r2SCAN+rVV10 run on CuGe2P3 (Cc), temperature: 300 finished: κ_L along c at 300 K (r2SCAN-BTE) = 39.26 W m-1 K-1, κ_L enhancement of the isotopically pure crystal over natural abundance at 300 K in r2SCAN with van der Waals interactions = 8.6 %; vs experimental value: CuGe2P3 (phase not stated): thermal conductivity 3.76 W/(m K) (300 K)
r2SCAN+rVV10 run on PtSiS (R3) finished: shear modulus = 93 GPa, elastic modulus = 235 GPa
DFT-r2SCAN run on LiAuGe2Cl6 (Pa-3), window: 120 400 (remark: with a line 98% as strong at 123 cm⁻¹) finished: wavenumber of the most intense Raman band in the 120–400 cm⁻¹ region = 382 cm⁻¹
r2SCAN+rVV10 run on Li2ThAs2 (P-3m1) finished: net spin moment = 0.0 μB/atom
DFT-r2SCAN run on PbThTeO6 (P212121) finished: bulk modulus = 121 GPa
strained cells' stresses (r2SCAN) run on Sn2Sb2Se5 (P-3m1), temperature: 900, bands: hse06, carriers: holes, doping: 19 finished: longitudinal elastic stiffness given to AMSET = 52 GPa
GW (G₀W₀@r2SCAN) run on HgZnBe2Te4 (Pmm2), start: r²SCAN finished: computed band-gap energy = 2.2 eV
DFT-PBEsol run on KNa8V3O3S9 (P21) finished: bulk modulus = 27 GPa
r2SCAN0 run on CsScHf7O16 (P1) finished: net spin moment = 0.0 μB/atom
DFT-r2SCAN run on Co5Si9P (I-4) finished: shear modulus = 78 GPa, elastic modulus = 206 GPa
r2SCAN+rVV10 run on Rb2MgI4 (P21/m) finished: ΔH_f = -1.5 eV per atom
r2SCAN+U+rVV10 run on spinel Ni2GeO4 finished: net spin moment = 0.0 μB/atom
DFT-r2SCAN run on Ba4Bi2Cd2O10(O2) (Cm), (11-1) surface (remark: perhaps lowered by a distortion) finished: surface energy = 0.8 J m⁻²
r2SCAN+rVV10 run on MgPd3O7 (R-3) finished: volumetric mass density = 5.86 g cm⁻³, ΔE vs. competing phases = 72 meV per atom, atomisation energy per atom = 4.11 eV per atom
r2SCAN+rVV10 run on Cd2Se3S (Pm), (010) surface (remark: perhaps lowered by a distortion) finished: surface energy = 0.5 J m⁻²
Boltzmann equation in r2SCAN run on MgAs2O6 (P-31m), temperature: 300 finished: average κ_L at 300 K (BTE, r2SCAN) = 19.73 W m-1 K-1, r2SCAN BTE phonon thermal conductivity κ_ph in the direction of poorest heat conduction at 300 K = 9.39 W m-1 K-1, ratio of largest to smallest principal lattice thermal conductivity at 300 K from the phonon Boltzmann equation at the r²SCAN level = 2.65, ⟨Γ/ω⟩ (phonon BTE, r2SCAN, 300 K) = 0.89 %, wave-like tunneling fraction of the lattice thermal conductivity at 300 K from the Boltzmann transport equation with r2SCAN = 1.44 %
r2SCAN+rVV10 run on Ra2AuAs (Fm-3m) finished: shear modulus = 23 GPa, elastic modulus = 58 GPa
r2SCAN with independent particles and HSE06's gap, where absorption reaches 1 per μm run on LiMg2Be8AlN8 (C2/m), gap: HSE06, wavelength: 589, thickness: 500 (remark: by direct transitions alone, 1.43 eV above the indirect gap) finished: threshold energy hν for an absorption coefficient of 1 per micron = 6.85 eV
DFT-r2SCAN run on Sr8MnGe (R3m), wavelength: 555, thickness: 10 finished: ΔR between polarizations at 555 nm = 1 points
DFT-r2SCAN run on AlN (P42/mnm), temperature: 300, grain: 20 finished: lattice thermal conductivity along the most conductive direction at 300 K (BTE, r2SCAN) = 320.70 W m-1 K-1, average lattice thermal conductivity κ_L at 300 K without isotope scattering (Boltzmann transport equation, r2SCAN) = 251.43 W m-1 K-1, four-phonon scattering fraction for heat-carrying modes at 300 K from the Boltzmann transport equation with r2SCAN = 2.2 %, MFP below which phonons contribute 50% of κ_lat at 300 K (r²SCAN, BTE) = 307.1 nm, r2SCAN phonon thermal conductivity in the a direction at 300 K from Boltzmann transport theory = 216.47 W m-1 K-1, r2SCAN lattice thermal conductivity κ_L in the b direction at 300 K from the phonon Boltzmann equation = 216.47 W m-1 K-1; vs experimental value: AlN (P63mc): thermal conductivity 180 W/(m K) (ceramic, sintered)
r2SCAN+U run on Ag2Ni4MnFePd2(PO4)6 (C2) finished: bulk modulus = 135 GPa
DFT-r2SCAN run on BaAg2GeS4 (I-42m) finished: ΔH_f = -0.9 eV per atom
r2SCANh, of the electrons alone, at long wavelengths run on CsCdAlP2 (Cccm) finished: refractive index anisotropy (Δn) = 0.567, optical refractive index = 2.469
DFT-r2SCAN run on Mg3Al13O2 (P-3m1) finished: computed band-gap energy = 0.0 eV